formula; symmetry; system; theory; remark; result
Zr2Pt2GeC; R3m, rhombohedral; -; r²SCAN; -; "mass density 10.04 g cm⁻³; mean distance to the closest neighbouring atom 2.515 angstrom; unit-cell parameter a 4.260 angstrom; unit cell dimension c 20.74 angstrom; average C-site bond length (4 nearest neighbors) 2.607 angstrom"
Cs2Pd2CoS4; Fmmm, orthorhombic; -; LDA+U; -; max. atomic spin moment m_s 2.384 μB
ZrNbMoRu; F-43m, cubic; -; r²SCAN; -; "mass density 9.360 g cm⁻³; mean distance to the closest neighbouring atom 2.800 angstrom; unit-cell parameter a 6.467 angstrom; average Ru-site bond length (8 nearest neighbors) 2.800 angstrom"
Hg2ZnSSe2; Imm2, orthorhombic; -; HISS+SOC; -; conduction-band effective mass 0.09 mₑ
MoAl2; Pmmn, orthorhombic; -; HISS; -; average volume per atom 15.2 A^3/atom
NaBTiO4; I-4, tetragonal; -; GGA-PBEsol; doubtful; directionally averaged hole effective mass (harmonic mean) 3.354 mₑ
SrLa2HfO6; R3; -; HISS; -; "computed minimum direct band gap 6.815 eV; directionally averaged hole effective mass (harmonic mean) 1.982 mₑ; Hill-averaged shear modulus G_H 54.16 GPa; modulus of elasticity (Hill average) 140.8 GPa; c11 239.2 GPa; c12 123.3 GPa"
Ca2AuO2Br; R-3m, rhombohedral; (0001)-plane biaxial strain: -4.5%, cell clamped out of plane; vdW-DF3-opt2; -; "energy relative to the unstrained structure 41.65 meV atom⁻¹; half-trace of the in-plane stress tensor (compression negative) -8.211 GPa"
CaZn2SSe2; I-4m2, tetragonal; -; GGA-PBEsol; without LO-TO splitting; highest phonon wavenumber at q = 0 (without LO–TO splitting) 298 1/cm
CaPtGaAl2; I4mm, tetragonal; -; vdW-DF; -; density of electronic states g(E) within roughly 0.2 eV on either side of the Fermi level 0.419 states/eV per atom
Mg3Cd5S5Te3; P3m1; -; r²SCAN; -; "mass density 4.374 g cm⁻³; mean distance to the closest neighbouring atom 2.587 angstrom; unit-cell parameter a 4.302 angstrom; unit cell dimension c 27.90 angstrom; average Cd-site bond length (4 nearest neighbors) 2.659 angstrom"
Cs2Rb2Li2BiSb; Pm, monoclinic; -; r²SCAN+D3(BJ)-ATM; doubtful; directionally averaged hole effective mass (harmonic mean) 1.822 mₑ
CaPS3; R-3; -; SCAN; doubtful; directionally averaged hole effective mass (harmonic mean) 1.570 mₑ
ordered Zr0.75Ti0.25O2; P-43m, cubic; -; r²SCAN+D3(BJ)-ATM; -; computed minimum direct band gap 3.936 eV
HfRuCuSi2; I-4m2, tetragonal; ε_biax = +1.5% in the (001) plane; GGA-PBEsol; -; "density of electronic states g(E) within roughly 0.2 eV on either side of the Fermi level 0.637 states/eV per atom; energy relative to the unstrained structure 4.498 meV atom⁻¹; half-trace of the in-plane stress tensor (compression negative) 3.402 GPa"
Hg4CdSe4Te; Imm2; on the lattice of Hg4ZnSe4Te; HSEsol; -; computed VBM–CBM gap 0.00 eV